Simulation summary

compound & case & functional & remark & ΔEB(O 1s, initial state) with respect to the pristine-film O average [eV] & initial-state ΔBE(O 1s) vs. the same atom without the defect [eV] \\
\hline
melt-quenched amorphous InGaZnO4 (quench rate 3 K/ps) & O atom (bonded to 2 In, 1 Ga and 1 Zn; to 1 In, 1 Ga and 1 Zn without the defect; 3.52 Å from the defect) at an O vacancy holding two H (charge +2; as one H on metal and a hydroxyl; the missing O was bonded to 1 In, 1 Ga and 1 Zn; nearest metals In at 2.0 Å, Ga at 2.0 Å, Zn at 2.5 Å, Zn at 2.9 Å and Ga at 2.9 Å) & r²SCAN & not checked against measurements; a learned potential made the glass; without the cell's charged background, about 0.2 eV higher per unit of positive charge; with the core hole its sign may differ & 0.22 & 0.17 \\